According to EAM (force field), hexagonal close-packed Mg has a stiffness matrix element C44 of 13.82 GPa, a ν (Hill average) of 0.310, a longitudinal sound speed in the polycrystalline material of 5.666 km/s, a polycrystalline transverse sound velocity of 2.971 km/s and a θ$_D$ from elastic constants of 347.4 K. Experiment gives it a C44 of 16.4 GPa (single crystal, 298 K), a Poisson's ratio of 0.291 (A3, 298 K), a longitudinal speed of sound of 5.74 km/s (ultrasonic), a transverse speed of sound of 3.05 km/s (drawn, annealed) and a Debye temperature of 400 K (low-temperature value).

At the Stillinger-Weber (force field) level, ordered HgS$_{0.5}$Se$_{0.5}$ (P3m1) shows a Hill shear modulus of 21.30 GPa, a Hill-averaged Young's modulus of 57.09 GPa, a stiffness matrix element C11 of 89.76 GPa, a stiffness matrix element C12 of 46.86 GPa, a stiffness matrix element C13 of 42.13 GPa and a stiffness matrix element C33 of 93.57 GPa.